Calculated properties

Calculations on the strontium calcium oxide SrCaO₄ (C2) with r²SCAN yield a calculated smallest valence-to-conduction band gap at the same k-point of 3.948 eV.
With r²SCAN, we obtain for the Ta-W-Mo compound TaW₂Mo₅ (I4/mmm) a lowest zone-centre optic mode frequency (negative when imaginary) of 122.8 cm-1.
With GGA-PBEsol, we obtain for AuIn₂SbTe₂ (I4̄m2) a lowest zone-centre optic mode frequency (negative when imaginary) of 21.96 cm-1.
Calculations on Ir2CuZn (P4mm) with vdW-DF2 yield an average volume per atom of 15.2 Å3/atom.
With MACE-MPA-0 (machine-learned potential), we obtain for the Co-Ni-Sn compound Co₂NiSn₄ (R3̄m) a G_VRH of 39.69 GPa, an E_Hill of 105.2 GPa, a single-crystal elastic constant C11 of 148.5 GPa, a single-crystal elastic constant C12 of 82.60 GPa, a single-crystal elastic constant C13 of 79.23 GPa and a single-crystal elastic constant C33 of 125.1 GPa.
Calculations on CuFPSr (P4/nmm) with DFT-LDA yield a density of states within about 0.2 eV of the Fermi energy of 0.350 states/eV per atom.
With GGA-PBEsol, we obtain for NaRb2TeF (P4/mmm) an incompressibility of 23 GPa.
With r²SCAN, we obtain for the aluminum gallium telluride AlGa₃Te₆ (P1) a heat of formation of -0.43 eV per atom.